Calculated properties

monoclinic Zr$_2$HfScN in P2/m, Ti on the Zr site (Ti$_{\mathrm{Zr}}$), sublattice concentration 1/12
functional: HSE06 hybrid DFT
energy of substitution: 0.29 eV

Hf2Sn2S7Se in P3m1, In substituting for Sn (next to 6 S), 1 in 6
functional: rev-vdW-DF2
remark: doubtful: the moment doesn't fit the electron count, so bands are partly filled on this k-mesh
total spin magnetic moment of the cell: 0.766 μB
largest local spin magnetic moment μ$_{spin}$: 0.077 μB